* polar orthorhombic Hf₀.₅Zr₀.₅O₂ with Si substituting for 3.12% of the cations, stress-free, one quasi-random Zr16Hf15SiO64 cell, uniform polarization reversal with oxygen crossing the cation planes, through Pbcm: HSE06 on r2SCAN+rVV10 geometries (remark: not checked against measurements) polarisation switching barrier 189.5 meV per formula unit
* wz-AlN with a cation-site In concentration of 33.3%, (0001) film at +3% biaxial strain, one quasi-random Al32In16N48 cell, lowest unconstrained path found for polarization reversal in 48 formula units: DFT-LDA (remark: not checked against measurements) polarisation switching barrier 82.6 meV per formula unit
* wz-Ga₀.₇₅Sc₀.₂₅N with a cation-site La concentration of 2.08%, stress-free, one quasi-random Ga35Sc12LaN48 cell, uniform polarization reversal through the layered hexagonal structure: DFT-LDA (remark: not checked against measurements) polarisation switching barrier 252.6 meV per formula unit, energy difference between the reversed and initial states at fixed dopant positions 6.9 meV per formula unit, spontaneous polarisation along c, taken as half the switched charge 122.1 μC/cm²
* La,Mo-codoped polar orthorhombic HfO₂ (Pca2₁) with 12.5% La and 6.25% Mo on the cation sites, stress-free, one quasi-random Hf26La4Mo2O64 cell, lowest unconstrained path found for polarization reversal in 32 formula units: r2SCAN meta-GGA (remark: not checked against measurements; the path passes a structure below both polar states) polarisation switching barrier 16.2 meV per formula unit